[r²SCAN] GaPd2As in Pmn2_1: ΔH_f = -0.49 eV per atom
[r2SCAN+rVV10] Sr3B14F6 in Cmcm: ΔH_f = -1.52 eV per atom